DFT results

H2O on O-precovered Ru(0001) (11.8 O/nm²) (lateral cell area: 1.02 nm²) was studied in rev-vdW-DF2 (remark: the layer rearranges into a higher form than its reference, and a lower one may exist), where its smallest bond length between O of the adsorbate and Ru of the surface equals 2.19 Å and its r(O–H) within the adsorbate equals 0.98 Å.